First-principles data

ordered AlSb<sub>0.75</sub>As<sub>0.25</sub> (P-43m), Au incorporated on the Al sublattice, an ordered alloy, with the pure elements as reservoirs | r2SCAN+rVV10 with HSE06 band edges (remark: not checked against measurements) | defect formation energy at mid-gap: 1.92 eV | most stable charge state with the Fermi level at midgap: -1 e
4H-SiC (P63mc), Mg on Si's site next to P on Si's site, 4H polytype, charge 0, C1 symmetry | RPBE at r2SCAN's lattice | shortest P–C bond length at the defect: 1.746 Å
dehydrated amorphous SiO<sub>2</sub> with strained, exposed Si sites and 1.4 free OH/nm², F atom (in ClF; bonded to Cl) of reacted ClF3 (split into ClFO (with O from the slab, with no bond to the surface) and 2 × F (on Si)), coverage 0.69 per nm² | r2SCAN ΔSCF on r2SCAN+rVV10 geometries (remark: not checked against measurements; one small patch, and a learned potential made the glass; the surface is metastable, as it has a lower form; other products may be lower; less sure, as electrons probably drifted into a level that the hole pulls down) | F 1s core-electron binding-energy shift relative to molecular ClF<sub>3</sub> in the gas phase, F bound to Cl, mean over 3 atoms: -0.54 eV | ΔBE_final(F 1s) vs. F bonded to Cl in gas-phase ClF<sub>3</sub>, averaged over 3 atoms of this kind: -1.07 eV
pristine W(110), C atom (in CO; bonded to O, and to 2 W of the surface) of the adsorbed product of the step Co(C5H5)(CO)* → Co(C5H5)* + CO* (earlier: CoCp(CO)2 dissociates at its bond to CO), coverage 0.88 per nm² | r2SCAN on r2SCAN+rVV10 geometries (remark: the product may have lower forms) | ground-state partial charge on C from Bader analysis: 0.33 e | q<sub>Bader</sub>(C) with the core hole (hole charge included): -0.32 e | Bader electrons gained by the adsorbate upon core-hole creation (overestimates the charge transfer): 1.11
the reaction CCCH2CH2CHO* → CCCH2CH2CO* + H* on Ir(100) | optB88-vdW//rev-vdW-DF2 (remark: not checked against measurements) | reaction energy relative to isolated adsorbed species, without coadsorbate interactions: -0.73 eV
amorphous SiBCN with 8% H (modelled as Si28B24N54C8H10), reaction B-N + CH3OH → B-OCH3 + H-N of one molecule with one B-N bond, at one 1.44 Å bond picked as typical, with the attacked B bonded to 2 N and 1 C, and the leaving N to 2 B and 1 Si at angles of 117° and 121° to the bond, with the molecule beside it, before it reacts | r2SCAN+rVV10 (remark: the glass is a bond-switching model; other bonds change too) | QTAIM charge of the attacked B center: 2.20 e | Bader charge on the leaving N atom: -2.28 e | Bader effective charge of the O atom originating from the molecule: -1.20 e | q<sub>Bader</sub>(transferred H): 0.61 e
reduced-density amorphous InGaZnO<sub>4</sub> (ρ = 5.53 g cm⁻³), Zn atom (with a share of the trapped electrons; neighbours O at 1.98 and 1.98 Å; H at 1.94 Å; nearest metal Ga at 2.49 Å; 1.23 Å from the defect) at an O vacancy holding one H (charge -1; as H on metal; the missing O was bonded to 1 Ga and 2 Zn; nearest metals Zn at 1.2 Å, Zn at 1.8 Å, Ga at 1.9 Å, Zn at 3.3 Å and Ga at 3.8 Å) | LAK ΔSCF on r2SCAN geometries (remark: not checked against measurements; a learned potential made the glass; it may ionize in a larger cell; metals trap two of the electrons, and in HSE06 such forms are almost never as stable as charge +1; without the cell's charged background, about 0.2 eV higher per unit of positive charge) | Zn 2p chemical shift in binding energy, referenced to the average of all Zn sites in the defect-free film: -0.33 eV
the reaction SiF2I2* → SiFI2* + F* on Ni/Si-terminated NiSi(010) (axes b < a < c) | harmonic transition-state theory on rev-vdW-DF2 (remark: this method missed its lab check on barriers; the path may rise further; only an estimate, as no saddle converged) | log₁₀ of the forward rate constant k<sub>f</sub> (s⁻¹) at 200 °C: 10.2 | log₁₀ of the forward rate constant k<sub>f</sub> (s⁻¹) at 300 °C: 10.5 | log₁₀ of the forward rate constant k<sub>f</sub> (s⁻¹) at 400 °C: 10.8 | log10 k<sub>b</sub> (s⁻¹ per site, unit coverages) at 300 °C: -0.6 | log10 of the reactive sticking coefficient at 300 °C: -1.2